DFT results

Calculations on an O dangling bond (backed by one Hf) near the interface of amorphous HfO2 on monolayer WSe2 (1.3 Å into the amorphous HfO2 from interface 1) with HSE06+D3(BJ) (remark: one site in one model; a metastable level; this method missed its lab check) yield a +1/0 transition energy above the valence-band top of single-layer WSe₂ of 0.34 eV.